Formula & Space group & Method & Remark & ΔH$_{mix}$ relative to InTe (Fm$\bar{3}$m) and InN (Fm$\bar{3}$m) [meV/atom] \\
\hline
In$_{4}$N$_{3}$Te & Pm$\bar{3}$m, cubic & LDA & doubtful: it includes the strain energy of another functional's geometry & 792.0 \\